crystal; symmetry; theory; average Bader charge of Zr [e]; average Bader charge of P [e]; average Bader charge of S [e]; average Bader charge of O [e]
Zr2(PO4)2(SO4); Pc; r2SCAN; 2.83; 3.92; 4.18; -1.47